First-principles data

monoclinic AlGa5P3As3 (Cm) by DFT (PBE) (remark: doubtful: it includes the strain energy of another functional's geometry) → formation energy -0.38 eV per atom
trigonal SnAuTlF6 (P3m1) by AM05 → formation energy -1.72 eV per atom